Simulation summary

Q: What does r2SCAN+rVV10//rev-vdW-DF2 give for Al(CH3CH(CH2)CH3)3 adsorbed on Al-terminated RuAl(100) precovered with 1.2 chd per nm² (1.61 nm² cell, chd: 1,3-cyclohexadiene) (remark: the same calculation in rev-vdW-DF2 missed its lab check on clean surfaces; it binds differently on the clean surface)?
A: The change in adsorption energy from the clean surface (positive if weaker) is 0.76 eV.